Computed values

At the SevenNet-l3i5 (machine-learned potential) level, AlCuCoMn (P4mm, no. 99) (remark: not the ground state) shows a lowest zone-center optical phonon frequency (negative if imaginary) of 164.5 cm^-1. According to PET-OMat-S (machine-learned potential), Al2GaIn2Sb5 (R3m, no. 160) has a lowest zone-center optical phonon frequency (negative if imaginary) of 27.41 cm^-1. At the MACE-MPA-0 (machine-learned potential) level, GaIn2Sb3 (Imm2, no. 44) shows a lowest zone-center optical phonon frequency (negative if imaginary) of 48.66 cm^-1. At the PET-MAD-S 1.6+D3(BJ) (machine-learned potential) level, Sn3ZrSe8 (P-3m1, no. 164) shows a lowest zone-center optical phonon frequency (negative if imaginary) of 58.01 cm^-1. At the DFT-PBE level, In2CTe (R3m) shows a lowest zone-center optical phonon frequency (negative if imaginary) of 55.76 cm^-1. At the MACE-MPA-0 (machine-learned potential) level, BiSc2O4Br (P4/mmm, no. 123) shows a lowest zone-center optical phonon frequency (negative if imaginary) of 27.77 cm^-1. According to PET-MAD-S 1.6 (machine-learned potential), Zr3CN2 (I4/mmm, no. 139) has a lowest zone-center optical phonon frequency (negative if imaginary) of 151.5 cm^-1. According to DFT-PBE, Al3CuPt (P3m1, no. 156) has a lowest zone-center optical phonon frequency (negative if imaginary) of 108.0 cm^-1. According to PET-OMAD-S (machine-learned potential), MoGeSi (I4mm) has a lowest zone-center optical phonon frequency (negative if imaginary) of 200.2 cm^-1. According to DFT-PBEsol, NiTiSi4 (P4/mmm, no. 123) has a lowest zone-center optical phonon frequency (negative if imaginary) of 214.5 cm^-1. According to PET-OMat-S (machine-learned potential), NiPdGeSi (Pmn21, no. 31) has a lowest zone-center optical phonon frequency (negative if imaginary) of 94.70 cm^-1. According to r2SCAN+rVV10, a 2D form of graphite (C) (P63/mmc, no. 194) (layer count 2) has a lowest zone-center optical phonon frequency (negative if imaginary) of 32.16 cm^-1. According to optB88-vdW, HfPtS2Se2 (Pm) has a lowest zone-center optical phonon frequency (negative if imaginary) of 66.69 cm^-1. At the DFT-PBE level, In4AuPt (R-3m, no. 166) shows a lowest zone-center optical phonon frequency (negative if imaginary) of 40.47 cm^-1. According to PET-OMat-S (machine-learned potential), Al2Ru3Nb (Cmmm, no. 65) has a lowest zone-center optical phonon frequency (negative if imaginary) of 132.2 cm^-1. At the PET-OMat-S (machine-learned potential) level, Co2Fe2Mn (Immm, no. 71) shows a lowest zone-center optical phonon frequency (negative if imaginary) of 102.1 cm^-1. At the PET-OMat-S (machine-learned potential) level, SrGeMoO6 (P312, no. 149) shows a lowest zone-center optical phonon frequency (negative if imaginary) of 67.69 cm^-1. According to PET-MAD-S 1.6 (machine-learned potential), Ti2HfN3 (P-3m1, no. 164) has a lowest zone-center optical phonon frequency (negative if imaginary) of 130.7 cm^-1. According to SevenNet-0 (machine-learned potential), In2CuAu3 (P4mm, no. 99) has a lowest zone-center optical phonon frequency (negative if imaginary) of 33.67 cm^-1. According to DFT-PBEsol, Al2CuIr (P4/mmm, no. 123) has a lowest zone-center optical phonon frequency (negative if imaginary) of 122.8 cm^-1. At the SevenNet-l3i5 (machine-learned potential) level, Al3NiPtTi (Amm2, no. 38) (remark: doubtful: it relaxed to a cell whose proportions differ from the given one's by over 8%) shows a lowest zone-center optical phonon frequency (negative if imaginary) of 103.5 cm^-1. At the PET-OMat-S (machine-learned potential) level, RuTaN (P4/nmm, no. 129) shows a lowest zone-center optical phonon frequency (negative if imaginary) of 70.17 cm^-1. At the DFT-PBE level, PtRhO4 (Cmmm, no. 65) shows a lowest zone-center optical phonon frequency (negative if imaginary) of -142.1 cm^-1. According to DFT-PBEsol, Bi2Pt (I4/mmm, no. 139) has a lowest zone-center optical phonon frequency (negative if imaginary) of 37.48 cm^-1.